Simulation summary

Formula	Space group	Method	Remark	Mixing energy relative to TiNbN2 and TiNbC2 in the P4/mmm structure [meV atom⁻¹]
Ti2Nb2C3N	I4/mmm	r²SCAN	doubtful: it includes the strain energy of another functional's geometry	-7.706
Ti2Nb2CN3	I4/mmm	GGA-PBE	doubtful: it includes the strain energy of another functional's geometry	-28.86